Computed values

rev-vdW-DF2 predicts that the reaction AlH2(N(CH3)3)* → AlH(N(CH3)3)* + H* on Al-terminated D023-ZrAl3(110) has an Al-H bond length in the transition state (breaking bond) of 3.24 Å, an abs(ν_imag) at the TS, rigid slab of 345 1/cm, a net Bader charge of the adsorbate at the transition state of -0.95 e and a zero-point vibrational energy correction to the forward reaction barrier of -0.06 eV.